First-principles data

Formula; System; Functional; Remark; Activation energy of the vacancy hop relative to that of Zr itself (difference in barriers minus vacancy binding) [eV]
Mo substituted at the Zr position in non-crystalline Ni₅₀Zr₅₀; unweighted average over sites; r2SCAN; "this method missed its lab check; a learned potential made the glass; only 1 site gave a value; sites were chosen for an easy hop of the host's atom"; 0.92
Ru substituted at the Zr position in non-crystalline Zr₄₁Si₁₁N₄₈; unweighted average over sites; PBEsol on r2SCAN geometries; "not checked against measurements; a learned potential made the glass; some hops don't start from their lowest state; some hops end in hardly any well; some hops differ from the host atom's; sites were chosen for an easy hop of the host's atom"; -0.84
Al substituted at the Zr position in non-crystalline Zr₆₁Ni₃₉; unweighted average over sites; r2SCAN; "this method missed its lab check; a learned potential made the glass; only 1 site gave a value; sites were chosen for an easy hop of the host's atom"; 0.61